Computed values

DFT (PBE) predicts that the (010) facet of CoCuSi2 [Pmn21] (5.2 Å thick film) (remark: doubtful: it includes the strain energy of another functional's geometry) has an E_surf of 1.85 J m-2.